Simulation summary

formula & method & remark & result \\
\hline
amorphous titanium niobium oxide (Ti0.86Nb0.14O2.07) & r2SCAN with HSE06's shift & a learned potential made the glass & calculated optical band gap (Tauc) 3.988 eV; refractive index at 633 nm 2.424 \\
a-Se-Si-Te (16 at.% Si and 11 at.% Te, balance Se) & r2SCAN with HSE06's shift & a learned potential made the glass; this method failed a lab check: Tauc gap, between like materials & calculated optical band gap (Tauc) 1.383 eV \\
amorphous Hf83La10Sc7 oxide & r2SCAN with HSE06's shift & a learned potential made the glass & calculated optical band gap (Tauc) 5.501 eV; refractive index at 633 nm 2.082 \\
amorphous titanium niobium gallium zirconium oxide (Nb/(Ti+Nb+Ga+Zr) = 0.17, Ga/(Ti+Nb+Ga+Zr) = 0.09, Zr/(Ti+Nb+Ga+Zr) = 0.07) & r2SCAN with HSE06's shift & a learned potential made the glass & calculated optical band gap (Tauc) 4.039 eV; refractive index at 633 nm 2.333 \\
amorphous zirconium aluminum oxide (Al/(Zr+Al) = 0.46) & r2SCAN with HSE06's shift & a learned potential made the glass & calculated optical band gap (Tauc) 5.335 eV; refractive index at 633 nm 1.987 \\
amorphous hafnium tantalum aluminum oxide (Ta/(Hf+Ta+Al) = 0.27, Al/(Hf+Ta+Al) = 0.21) & r2SCAN with HSE06's shift & a learned potential made the glass & calculated optical band gap (Tauc) 5.004 eV; refractive index at 633 nm 2.037 \\
a-AlLuON (22.8 at.% Al, 19.4 at.% Lu, 46.8 at.% O and 11 at.% N) & r2SCAN with HSE06's shift & a learned potential made the glass & calculated optical band gap (Tauc) 4.445 eV; refractive index at 633 nm 1.927 \\
amorphous niobium silicon titanium oxide (Si/(Nb+Si+Ti) = 0.29, Ti/(Nb+Si+Ti) = 0.08) & r2SCAN with HSE06's shift & a learned potential made the glass & calculated optical band gap (Tauc) 4.207 eV; refractive index at 633 nm 1.955 \\
amorphous hafnium silicon lanthanum oxide (Si/(Hf+Si+La) = 0.23, La/(Hf+Si+La) = 0.06) & r2SCAN with HSE06's shift & a learned potential made the glass & calculated optical band gap (Tauc) 5.689 eV; refractive index at 633 nm 1.961 \\
amorphous Ge28Se62S10 & r2SCAN with HSE06's shift & a learned potential made the glass; this method failed a lab check: Tauc gap, between like materials & calculated optical band gap (Tauc) 1.835 eV \\
a-AlSiON (24.5 at.% Al, 17.7 at.% Si, 28.9 at.% O and 28.9 at.% N) & r2SCAN with HSE06's shift & a learned potential made the glass & calculated optical band gap (Tauc) 4.885 eV; refractive index at 633 nm 1.847 \\
amorphous Hf67Si25La8 oxide & r2SCAN with HSE06's shift & a learned potential made the glass & calculated optical band gap (Tauc) 5.829 eV; refractive index at 633 nm 1.941 \\
amorphous Sb31Ge5Te41S23 & r2SCAN with HSE06's shift & a learned potential made the glass; this method failed a lab check: Tauc gap, between like materials & calculated optical band gap (Tauc) 0.871 eV \\
amorphous Hf60Si35Mg5 oxide & r2SCAN with HSE06's shift & a learned potential made the glass & calculated optical band gap (Tauc) 5.759 eV; refractive index at 633 nm 1.867 \\
amorphous zirconium lead oxide (Pb/(Zr+Pb) = 0.48) & r2SCAN with HSE06's shift & a learned potential made the glass & calculated optical band gap (Tauc) 3.303 eV; refractive index at 633 nm 2.286 \\
amorphous Si93Y7 oxide & r2SCAN with HSE06's shift & a learned potential made the glass & calculated optical band gap (Tauc) 6.723 eV; refractive index at 633 nm 1.486 \\